Computed values

* rhombohedral Ga$_{2}$GeSb (space group R3m), NM calculation: r2SCAN+rVV10 cohesive energy 3.27 eV/atom, states at Fermi level 0.123 per eV per atom
* HfNi4As4 (space group Pm): r2SCAN+rVV10 cohesive energy 4.75 eV/atom, states at Fermi level 0.496 per eV per atom
* rhombohedral Pt$_{3}$AlO$_{2}$ (platinum aluminum oxide) (space group R$\bar{3}$m): r2SCAN cohesive energy 5.79 eV/atom, states at Fermi level 0.549 per eV per atom
* triclinic Mg$_{3}$NbO$_{5}$ (magnesium niobium oxide) (space group P1), NM calculation: r2SCAN cohesive energy 5.74 eV/atom
* rhombohedral NiAl$_{3}$Ge (nickel aluminum germanide) (space group R3m): r2SCAN cohesive energy 4.08 eV/atom, states at Fermi level 0.261 per eV per atom